Computed values

| formula | theory | remark | Cahill-Pohl minimum thermal conductivity at 300 K [W/m-K] | high-temperature limit of the Cahill-Pohl minimum thermal conductivity [W/m-K] | longitudinal wave velocity [km/s] | transverse sound velocity [km/s] |
|---|---|---|---|---|---|---|
| Hf0.92Al0.08O1.261N0.466 glass | r2SCAN+rVV10 | a learned potential made the glass | 0.90 | 1.0 | 4.74 | 2.44 |